HSE06 hybrid DFT predicts that the (0 0 1) Na₂HgF₄ surface (C2/m, No. 12) (d_slab = 10.2 Å) has an E_surf of 0.25 J/m^2. BEEF-vdW predicts that a neutral vacant La site in CaLaPTe (R3m, No. 160) (28-site supercell, all Δμ = 0 relative to the elemental phases) has a ΔEf of 6.94 eV. SevenNet-0 (machine-learned potential) gives Zr3O (P6322) a formation enthalpy of -1.38 eV per atom. DFT (PBEsol) gives a neutral Sn antisite on the Ca site in Ca₃CoIn₃Sn₂ (P-62m, No. 189) (27-site supercell, all Δμ = 0 relative to the elemental phases) a ΔEf of 0.92 eV. HSE06 hybrid DFT predicts that the (0 0 1) Cs₂HgF₄ surface (I4/mmm, No. 139) (d_slab = 14.2 Å) has a calculated smallest direct gap of 5.263 eV. r2SCAN meta-GGA predicts that Nb₂Pt (P4/nmm, No. 129) has a bulk modulus K of 207 GPa. r2SCAN meta-GGA gives a W-for-La substitution (site 1 of 2) in bixbyite La₂O₃ (1 in every 16 substituted) (remark: doubtful: differences from other cells or methods may come from unequal k-meshes, smearings or other settings) a largest single-site spin moment (m_max) of 1.728 μ_B. DFT (PBEsol) gives the (100) surface of YGa4 (Imma) (4.4 Å film) a density of states N(E) averaged over approximately EF ± 0.2 eV of 0.443 states/eV per atom. mBEEF predicts that a neutral vacant Ga site in Ca₅GaGe₂ (I4/mcm, No. 140) (32 atoms/cell) has a density of states N(E) averaged over approximately EF ± 0.4 eV of 0.512 states/eV per atom. HSE06 hybrid DFT gives a neutral native Se interstitial in LiHSe (Cc, No. 9) (72 atoms/cell) a calculated widest DOS gap near the Fermi level EF of 3.510 eV and a calculated HOMO-LUMO energy gap ΔEHL of 3.510 eV. rev-vdW-DF2 predicts that a neutral Hf-on-Ta antisite in Hf5Ta2C7 (P-1) (28-atom cell) has a density of states N(E) averaged over approximately EF ± 0.4 eV of 0.182 states/eV per atom. r2SCAN+D3(BJ) gives a neutral vacant S site (next to 2 Sn and 1 Zr) in ZrSnS₄ (C2/m, No. 12) (36 atoms/cell) a mean outward relaxation of the nearest neighbours around the defect of 0.280 Å and a maximum host-atom displacement Δr_max of 0.304 Å. r2SCAN meta-GGA gives the (1 1 0) Ru₄RhPt₃ surface (P4mm, No. 99) (d_slab = 9.5 Å) a density of states N(E) averaged over approximately EF ± 0.2 eV of 1.222 states/eV per atom. HSE12 gives the (100) surface of NdSF (P4/nmm) (5.8 Å film) a calculated VBM–CBM gap of 3.00 eV. Experimentally, bulk NdSF (tetragonal, PbFCl type, P4/nmm) has an optical gap of 2.6 eV (diffuse reflectance). DFT-LDA predicts that a neutral vacant Au site (site 3 of 3) in Sr₂Au₄ZnGe₃ (P-4m2, No. 115) (30-site supercell, all Δμ = 0 relative to the elemental phases) (remark: doubtful: it includes the strain energy of another functional's geometry) has a ΔEf of 1.61 eV. DFT (PBEsol) predicts that Sc₃NiCu₂ (Cmmm, No. 65) has a formation enthalpy of -0.35 eV per atom. r2SCAN meta-GGA gives a Pb-for-Mg substitution (site 3 of 3) in Mg₅Hf₃ (P4/mmm, No. 123) (1 in every 20 substituted) a unit-cell parameter a of 3.100 Å, a cell parameter along the c axis of 18.68 Å, a mean distance between the dopant and its 12 nearest neighbours of 3.201 Å and a change in cell volume per atom of 0.485 %. SCAN predicts that MoRu₃Ge₄ (R3, No. 146) has a calculated VBM–CBM gap of 0.00 eV. r2SCAN0 gives a Ge-for-Sb substitution in Al₃PAsSb (P3m1, No. 156) (+2.4% biaxial strain in the (0001) plane (indexed on the ordered cell), 1 in 4) (remark: doubtful: the k-mesh, or the interpolation on it, may be too coarse) a calculated widest DOS gap near the Fermi level EF of 1.308 eV. DFT (PBEsol) gives a Mn-for-In substitution in 3R-AgInO₂ (1 in every 7 substituted) an energy of substitution of 0.23 eV. r2SCAN50 predicts that a neutral vacant Se site in Cs₂SeF₂Cl₄ (I4/mmm, No. 139) (36 atoms/cell) has a calculated widest DOS gap near the Fermi level EF of 3.226 eV, a calculated HOMO-LUMO energy gap ΔEHL of 1.498 eV, a total spin moment per cell of 4 μ_B and a largest single-site spin moment (m_max) of 0.811 μ_B. SevenNet-0 (machine-learned potential) predicts that Mn₃FeIr₁₂ (Im-3m, No. 229) has a shear modulus (VRH average) of 70.98 GPa, a Young's modulus E in the Hill approximation of 196.1 GPa, a maximum zone-centre vibrational frequency of the computational cell of 200.9 cm-1, a νH of 0.382, an isotropic aggregate VP of 4.433 km s⁻¹ and an isotropic aggregate VS of 1.940 km s⁻¹. WC predicts that a neutral Sb antisite on the Au site in Au₂Ga₂Sb (P6₃/mmc, No. 194) (30-site supercell, all Δμ = 0 relative to the elemental phases) (remark: doubtful: it includes the strain energy of another functional's geometry) has a ΔEf of 0.79 eV. DFT (PBEsol) predicts that a (010)-oriented film of Ba₂Ag₂Sn (thickness ≈ 13 Å, indices referred to the ordered cell, Cu substituted for the outermost Ag) has an average nearest-neighbor distance ⟨dNN⟩ of 2.951 Å, a thickness between the outermost atoms of 11.21 Å and a distance from a substituent to the closest unsubstituted atom of the slab of 2.605 Å.